* NaAgF6 [R-3, no. 148], uniaxial strain ∥ [1-100]: +2%: r2SCAN theoretical minimum direct band gap 2.058 eV
* kesterite-type Cu2ZnSiTe4: PET-OMat-S (machine-learned potential) (remark: without LO-TO splitting) highest phonon wavenumber at q = 0 (without LO–TO splitting) 328 cm^-1
* InPS2Se2 [P1, no. 1]: HSE06 (remark: doubtful) mh* (harmonic average over directions) 0.805 m₀
* VCu [Pm-3m, no. 221], lattice fixed to that of VRu: PBEsol density of states within about 0.2 eV of the Fermi energy 1.129 states/eV per atom, avg. Fermi velocity vF 2.032 10⁵ m/s
* FeCo3Ga4 [P4/mmm]: PBEsol compression modulus 201 GPa
* GeSi11 [Pmm2, no. 25]: PBEsol aggregate compressional wave velocity VP 8.151 km s⁻¹, shear sound speed (polycrystalline) 4.838 km s⁻¹, θD from the mean sound velocity 585.1 K
* cadmoselite (CdSe), +2% (10-10) biaxial strain, out-of-plane dimension fixed: PET-OMat-S (machine-learned potential) E_strain 7.097 meV per atom, avg. in-plane stress (+ = tension) 1.801 GPa
* Li2ScAlO4 [I-42m, no. 121]: r2SCAN volume 10.8 A^3/atom